DFT results

TASK run on oxygen interstitial near the interface between monoclinic HfO2(001) and amorphous SiO2, host a-SiO2, depth from interface 1: 5.5 Å, bonded neighbors: 1 O at q = +2, 2 Si at q = -2 (remark: one site in one model; a metastable level in HSE06; includes a wider rearrangement of the stack; the defect moves or rebonds away from this site; its depth differs with its charge; the same calculation in HSE06 missed its lab check) finished: Fermi level above the monoclinic HfO2 VBM at which charge states +2 and +1 have equal formation energy = 3.00 eV, Fermi level above the monoclinic HfO2 VBM at which charge states 0 and -1 have equal formation energy = 3.01 eV